Simulation summary

Ag diffusion along the coincidence interface of Cu(111) with Si-terminated 3C-SiC(111), matched at 13:9 surface cells, rotated by 13.9°, SiC strained by -1.4% and -1.4%
functional: GGA-PBEsol
remark: the same calculation in r2SCAN missed its lab check; an idealized interface
energy of the substitutional Ag above the most stable state of Ag there: 0.00 eV
energy of the pair of substitutional Ag and a vacancy on Cu sites above the most stable state of Ag there: 0.93 eV